Computed values

compound	space group	theory	result
HgPuV2O8 (mercury plutonium vanadium oxide)	C2/m	r²SCAN	size of the spin moment per plutonium atom with spin-orbit interaction included 3.35 μ_B; spin contribution to the total magnetic moment with SOC 3.84 μB per formula unit
PtRhTe6 (platinum rhodium telluride)	R-3	r²SCAN+rVV10	plasma energy 3.81 eV; square root of the mean-square Fermi velocity 5.77 ×10⁵ m/s; λ × ρ0 20.9 ×10⁻¹⁶ Ω m²; minimum unscreened plasma frequency 3.16 eV; maximum plasma frequency 4.86 eV; ρ0λ along the best axis 13.7 ×10⁻¹⁶ Ω m²